DFT results

r2SCAN+rVV10 run on C6H2Br2ClF [P21/c] finished: electron effective mass m* = 3.90 m_0
r2SCAN+rVV10 run on C8H8Cl2N4Pd [P-1] finished: electron effective mass m* = 2.90 m_0